clean Si(001)-2×1, band of the symmetric C-H stretch of CH3 bonded to Si (one mode per cell) at the reacting site after the step SiH3CH3(g) → SiH2CH3* + H* (at the two atoms of one dimer (bare Si and bare Ge)), 2.4 nm² cell / DFT-PBEsol (remark: the product may have lower forms) / harmonic wavenumber 2949 cm-1
amorphous InGaZnO4 of low density (5.24 g/cm³), O atom (of a hydroxyl; neighbours Ga at 1.84 Å (which has 4 O), Zn at 2.00 Å (4 O); H at 0.982 Å; 0.98 Å from the defect) at interstitial H (charge +1; as a hydroxyl; nearest metals Ga at 2.3 Å, Zn at 2.6 Å, Zn at 2.8 Å, Ga at 3.3 Å and In at 3.5 Å) / DFT (r2SCAN) (remark: not checked against measurements; a learned potential made the glass; without the cell's charged background, about 0.2 eV higher per unit of positive charge; with the core hole its sign may differ) / initial-state O 1s binding-energy shift (relative to its element's mean in the defect-free film) 0.90 eV / initial-state O 1s binding-energy shift (relative to the same atom without the defect) 1.26 eV
NO adsorbed on bare α-quartz SiO<sub>2</sub>(0001) with siloxane-bridge termination, 0.70 intact molecules per nm² / RPBE-D3//r2SCAN+rVV10 (remark: not checked against measurements) / adsorption energy (negative if bound) -0.13 eV
clean Ru(0001), reaction HfCl4 → HfCl3* + Cl* at a full inhibitor layer of pyridine (bound by pyridine → pyridine*; 2.5 per nm²), less one molecule per cell,, simulation cell cross-section 1.57 nm² / r2SCAN+rVV10 (remark: an unconfirmed saddle; the inhibitors move aside, over an unknown barrier) / reacting Hf-Cl distance at the transition state 3.01 Å / reacting Hf-Ru distance at the transition state 2.84 Å / reacting Cl-Ru distance at the transition state 2.98 Å
CHCO(ads) → CH(ads) + CO(ads) on Mo(111) / optB88-vdW//rev-vdW-DF2 (remark: the same calculation in rev-vdW-DF2 missed its lab check) / activation barrier from the adsorbed reactant 0.51 eV
ScBr<sub>3</sub> adsorbate on the Al/Sc-terminated Al<sub>3</sub>Sc(111) facet / RPBE//rev-vdW-DF2 (remark: the same calculation in rev-vdW-DF2 missed its lab check) / adsorption energy (negative if bound) -1.97 eV / formation energy (against Sc(s), HBr(g) and H2(g)) -6.43 eV
clean (110) face of TiO<sub>2</sub> in the rutile structure, N atom (in C6H18HfN3; bonded to 2 C and Hf; N-C 1.45 to 1.47 Å, N-Hf 2.07 Å) of the adsorbed product of the step Hf(NMe2)4 → Hf(NMe2)3* + NMe2*, coverage 0.87 × 10¹⁴ cm⁻² / PBEsol ΔSCF on r2SCAN+rVV10 geometries (remark: its lab check passed, but had no case like this; the product may have lower forms) / core-level N 1s binding energy (from the vacuum level of the adsorbate-free surface, calibrated to one measured line) 403.71 eV
amorphous HfO2 with 6.7 OH per nm², reaction [C6H5S]* + HfCl4 → Cl* + [C6H5S]HfCl3 at a full inhibitor layer of benzenethiol (bound by PhSH + OH* → C6H5S* + H2O; 4.2 per nm²), less one molecule per cell,, 1.19 nm² cell, gas at 10 Pa / transition-state theory on optB88-vdW//r2SCAN+rVV10 (remark: not checked against measurements; from a constrained structure, not a true saddle; in the adsorbed product the ligand only bridges to the surface; one patch of a glass that a learned potential made; the products lie above the transition state; with estimated vibrations) / log10 of the net rate per site in s⁻¹, ignoring competing reactions (150 °C) 2.7 / log10 of the net rate per site in s⁻¹, ignoring competing reactions (250 °C) 3.3 / log10 of the net rate per site in s⁻¹, ignoring competing reactions (350 °C) 3.3